short-circuited RuAl(110)/Hf0.5Zr0.5O2(001)/RuAl(110) capacitor with a ferroelectric Pca2_1 film, 8 cation planes thick, ordered alloy, CsCl-type RuAl strained to fit the film, abrupt single-domain model, polarization counted from cubic fluorite, with 1/2 O removed and 1/2 N added for each outermost cation at its top interface, polarized away from the top interface by r2SCAN+rVV10 (remark: not checked against measurements; includes any change in the interface's reconstruction) -> energy change from the stoichiometric interface (relative to O2 and N2 at 0 K, uncorrected) 2.48 eV per O replaced